First-principles data

At the GGA-PBEsol level, Te substituting for Se in Sc4Sb3Se in Pmm2 (1 in 4) shows a substitution energy of 0.63 eV.

According to HSE, Be at the Zn position in kesterite Cu2ZnGeS4 (site fraction 1/4) (remark: doubtful: it includes the strain energy of another functional's geometry) has a substitution energy of -0.32 eV.

At the sX-LDA level, a sheet of Mo2Te3Se (remark: doubtful) shows an ionization potential of 5.22 eV.

According to HSE12s, hexagonal Sr2CoCuP2 (11-20) in P-6m2, no. 187 (7.8-Å-thick slab) has a net moment of 0.33 μB per atom.

According to HSE, Rb4PtAs2 in R-3m has a calculated band gap of 0.00 eV.

At the HSE level, NaAuS2O8 in P21/c (remark: doubtful) shows a calculated widest gap near the Fermi level of 3.523 eV.

According to LDA, orthorhombic Fe3Ga2Ge4 in Cmcm, no. 63 has a calculated band gap of 0.00 eV.

According to GGA-PBEsol, tetragonal Sc3TiIr4 (110) in P4/mmm, no. 123 (10.9-Å-thick slab) has a calculated band gap of 0.00 eV.

According to LDA, Au substituting for Si in stishovite (SiO2) in P42/mnm (1 in 16) has a net spin moment of the cell of 0.999 μB and a largest spin moment on one atom of 0.451 μB.

According to LDA, the (010) surface of SrBiO2Br in P21/m (6.4 Å film) (remark: doubtful: the cell's symmetry or starting geometry may have kept it from a lower structure) has a calculated band gap of 3.14 eV.

At the MACE-MPA-0 (machine-learned potential) level, orthorhombic ScPdGa (001) in Pnma, no. 62 (3.7-Å-thick slab) shows a surface energy of 1.50 J/m².

At the GGA-PBEsol level, monoclinic SrCuInS3 (001) in P2_1/m, no. 11 (8.1-Å-thick slab) shows a surface energy of 0.43 J/m².

At the HSE level, the (101) surface of Al8Si in I4/mmm (7.2 Å film) (remark: doubtful: it includes the strain energy of another functional's geometry) shows a surface energy of 1.01 J/m².

According to r²SCAN-L, Sc3P in Pnma has a density of states within about 0.4 eV of the Fermi level of 1.007 states/eV per atom.

According to GGA-PBEsol, neutral N at an interstitial site in rhombohedral TiTa2Nb3C3 in R3, no. 146 (36 atoms per supercell) has a density of states within about 0.4 eV of the Fermi level of 0.456 states/eV per atom.

At the HSE06+D3(BJ) level, Ge at the Bi position (site 3 of 4) in triclinic Bi4Sb2S2Te7 in P1, no. 1 (site fraction 1/8) (remark: doubtful: the k-mesh, or the interpolation on it, may be too coarse) shows a calculated widest gap near the Fermi level of 0.506 eV.